DFT results

reaction Rh(acac)* → Rh* + acac* on Si-terminated MnP-type RhSi(011) (axes b < a < c), acac: acetylacetonate | harmonic transition-state theory on RPBE//rev-vdW-DF2 (remark: the saddle is mainly another motion than the bond's breaking) | log10 k_fwd (s⁻¹) at 200 °C: 1.6 | log10 k_fwd (s⁻¹) at 300 °C: 3.5 | log10 k_fwd (s⁻¹) at 400 °C: 4.9 | lg(k_rev/s⁻¹) at 300 °C, site-normalised, unit coverages: 13.1
HfSiO4 (space group I41/amd), N on O's site, charge +3, spin 1, about C1 symmetry, nucleus: O with 1 Si at 1.63 Å and 2 Hf at 2.10 to 2.34 Å, 2.69 Å from the atom with the most spin | PBEsol on HSE06 geometries (remark: this charge is never the stable one; a lower, rearranged state exists) | ¹⁷O A_iso: -4.41 MHz | anisotropic ¹⁷O hyperfine coupling constant b (A∥ = a + 2b): -2.72 MHz | oxygen-17 quadrupole coupling constant (QCC): -2.69 MHz | net spin within the atom's Voronoi cell: 0.032 electrons
the gas-phase dissociative ionization e⁻ + TeH(tBu) → Te(tBu) + H⁺ + 2 e⁻ | B2GP-PLYP-D3(BJ)//ωB97X-D3(BJ) (remark: not checked against measurements) | 0 K thermochemical limit for the reaction: 16.22 eV
acetylacetone (enol) adsorbed on Mo(110), with half a layer of O in threefold hollows (2×1), adsorbed as the whole molecule, 0.89 per square nanometre | r2SCAN+rVV10 (remark: at best metastable, as a reacted form is lower in r2SCAN+rVV10) | min. d(O–Mo), adsorbate O to surface Mo: 2.25 Å | minimum H···O distance of the O–H···O hydrogen bonds donated by the adsorbate: 1.51 Å | largest change in C-O bond length on adsorption: 0.035 Å | largest change in O-H bond length on adsorption: -0.021 Å | largest C-C bond length change upon adsorption: -0.019 Å
amorphous HfO2 with 6.7 OH per nm², C atom (bonded to 3 H and N; one of 8 alike) of intact adsorbed Sn(NMe2)4, coverage 0.84 per nm² | r2SCAN on r2SCAN+rVV10 geometries (remark: one small patch, and a learned potential made the glass; at best metastable, as a reacted form is lower; a bond of the surface opens) | Bader effective charge of carbon in the ground state: 0.46 e | Bader charge on C in the core-hole state, including the charge of the hole: -0.71 e | Bader electron gain ΔN of the adsorbate in response to core ionization (overestimates the transferred charge): 0.11 | max–min spread in initial-state C 1s chemical shifts among like atoms: 0.62 eV
freestanding ZnO thin film with (11-20) orientation and 10 cation layers derived from the wurtzite structure (P63mc), pristine surfaces, ε_biaxial = +2% | one-shot HSE06 on r2SCAN+rVV10 orbitals and geometries (remark: this method missed its lab check; the k-mesh can miss a band edge) | IP (bulk VBM, average of both sides): 7.28 eV
Co(0001) with an adatom, reaction Co* + 2 H(Me2amd)(g) → Co(Me2amd)2(g) + H2(g) (Me2amd = N,N'-dimethylacetamidinate) at the added Co atom (originally bonded to 3 Co), 1.31 nm² cell | RPBE//r2SCAN+rVV10 (remark: not checked against measurements; another spin state is close in energy) | overall energy of reaction per atom etched: 0.75 eV
t-Hf0.5Zr0.5O2 (space group P42/nmc) co-doped with 3.12% Gd and 3.12% Ga on cation sites plus 1.56% compensating V_O per O site, no applied stress, one SQS realization with cell contents Hf15Zr15GdGaO63 | r2SCAN+rVV10 (remark: this method missed its lab check; the tetragonal cell is distorted, and is tetragonal only on average) | average clamped static dielectric constant: 47.0 | minimum principal value of the static relative permittivity tensor at fixed strain: 18.9 | intermediate principal static κ at fixed strain: 43.9 | greatest principal value of the static relative permittivity tensor at zero strain change: 78.0
[Cu(H2O)6]²⁺ + C3H6NO3⁻ = [Cu(C3H6NO3)(H2O)4]⁺ + 2 H2O (aqueous), ligand, in any protonation state: L-serinate | r2SCAN-D4/SMD//B3LYP-D4 with no outer waters (remark: the same calculation in ωB97M-V/SMD missed its lab check; the method's mean absolute error on like measurements is 8.8 log units) | log10 K_assoc at T = 25 °C: 19.9
reaction (Cp)* → cyclo[CCHCHCHCH]* + H* on Si-terminated C49-TiSi2(021) (axes a < c < b) | optB88-vdW//rev-vdW-DF2 (remark: the same calculation in rev-vdW-DF2 missed its lab check) | Ea from the adsorbed reactant: 0.89 eV
gas-phase dissociation AlCl(OSiMe3)⁺ (rearranged) → Al(OSiMe3) + Cl⁺ | ωB97M-V//ωB97X-D3(BJ) (remark: not checked against measurements) | ΔE_diss(0 K): 9.20 eV
isolated Cu atom on W(110) with a (2×1) O superstructure (1/2 ML, triply coordinated hollow sites) | transition-state theory on r2SCAN+rVV10 (remark: this method missed its lab check on barriers) | single-path hopping rate in the most favourable direction at 25 °C: 670000 s⁻¹ | single-path hopping rate in the most favourable direction at 100 °C: 1.4e+07 s⁻¹ | single-path hopping rate in the most favourable direction at 250 °C: 4.3e+08 s⁻¹ | single-path hopping rate in the most favourable direction at 400 °C: 2.9e+09 s⁻¹
monoclinic (P21/c) HfO2 with Al on 12.5% of the cation sites and compensating vacancies on 3.12% of the O sites, with the dopants filling adjacent cation planes in turn, normal to the polar phase's a axis, variable-cell relaxation to zero stress, Hf28Al4O62 supercell | PBEsol (remark: not checked against measurements) | shortest pseudocubic lattice parameter: 5.087 Å | intermediate pseudocubic lattice parameter: 5.116 Å | longest pseudocubic lattice parameter: 5.221 Å
dissociation step *CNH → *NH + *C on the (111) facet of Rh | r2SCAN+rVV10//rev-vdW-DF2 (remark: the same calculation in rev-vdW-DF2 missed its lab check; the slab's lower magnetic state isn't used) | Ea from the adsorbed reactant: 1.35 eV
diamond cubic Si (space group Fd-3m), Zn_Si, net charge -2 e | HSE06 | direction-independent on-site spring constant k of zinc: 9.3 eV/Å²
SrAu5 (space group P6/mmm), geometry optimized at the r²SCAN level | PBEsol | ⟨vF⟩: 9.51 ×10⁵ m/s